Ag₂AuIn (P4/mmm), lattice fixed to that of Ni₂AuIn | PET-OMat-S (machine-learned potential) | c44: 140.0 GPa | ν (Hill average): 0.417 | longitudinal sound speed in the polycrystalline material: 5.099 km/s | transverse sound velocity v_t of the polycrystalline aggregate: 1.923 km/s | θ_D from elastic constants: 264.8 K
Ca₄Hf₃TiO₁₁ (Pm) | HSE06 | formation enthalpy: -3.23 eV/atom
InAsS4 (I-4) | PBEsol | CBM effective mass: 0.77 mₑ
C₄H₆N₂Te₄ (P1̄), at p = 1 GPa | rVV10 | calculated E_gap: 0.65 eV
Co2Cu5Al (R-3m), -1.5% uniaxial strain along [0001] | PBEsol | mean lateral strain ε_lat: 0.366 %
RhCo₂Cu₂Al (Imm2) | PET-OMat-S (machine-learned potential) | mean atomic volume: 12.5 A^3/atom
Ga₇PAs₄Sb₂ (R3m) | HSE06 | mean atomic volume: 24.2 A^3/atom
Rb₂KCu₃Bi₂ (R3̄m) | HSE06 | mean atomic volume: 32.8 A^3/atom